Calculated properties

With PET-OMat-S (machine-learned potential), we obtain for zinc-blende tin carbide (space group F$\bar{4}$3m) a cell volume per atom of 16 Å³ per atom.

With vdW-DF-cx, we obtain for Mo3 Se2 Te6 W1 (space group Cm) a directionally averaged hole effective mass (harmonic mean) of 1.764 m0.

Calculations on Al1 B7 N8 (space group Fmm2) (at 1 GPa) with r2SCAN+D3(BJ) yield a cell parameter a of 5.167 Å, a length of lattice vector b of 12.61 Å, a unit cell dimension c of 8.950 Å, a ρ of 2.446 g/cm^3, an average nearest-neighbour interatomic distance of 1.470 Å and a min. Al–1NN distance of 1.649 Å.

With DFT (r2SCAN), we obtain for CdSnO2 (space group P4/nmm) (on the lattice of MgSnO2) a near-Fermi-level density of states (DOS, window half-width ≈ 0.2 eV) of 0.169 states/eV per atom.

Calculations on Hf2 N4 Ti1 Zr1 (space group Cm) with PET-OMat-S (machine-learned potential) yield a lowest ω$_{opt}$(Γ) (< 0 if imaginary) of 121.3 cm-1.

With MACE-MPA-0 (machine-learned potential), we obtain for AuAlOSe (space group R3m) (remark: doubtful: it includes the strain energy of another functional's geometry) a formation enthalpy of -1.1 eV atom⁻¹.

With PW91, we obtain for Al1 As2 In2 Sb1 (space group I$\bar{4}$m2) an elastic stiffness constant C$_{44}$ of 32.40 GPa, a ν$_{H}$ of 0.278, a H$_{V}$ (empirical estimate) of 3.877 GPa, a polycrystalline longitudinal sound velocity of 4.120 km s⁻¹, a polycrystalline transverse sound velocity of 2.283 km s⁻¹ and a Debye temperature Θ$_{D}$ from the average sound velocity of 244.6 K.

Calculations on simple cubic bismuth (space group Pm$\bar{3}$m) with r2SCAN+D3(BJ) yield a near-Fermi-level density of states (DOS, window half-width ≈ 0.2 eV) of 0.523 states/eV per atom and an average band velocity magnitude at E$_{F}$ of 17.89 10⁵ m/s.